## (1 0 0)-oriented Zn4Th surface in I4/mmm, No. 139, 8.4 Å thick film
HSEsol results
remark: doubtful: it includes the strain energy of another functional's geometry
surface energy per unit area: 1.56 J m-2